Formula & Symmetry & System & Method & Strain normal to the (0001) plane [%] \\
\hline
ordered In$_{0.25}$Al$_{0.75}$As & R3m, No. 160 & under biaxial strain of -0.8% in the (0001) plane & PBE & 0.407 \\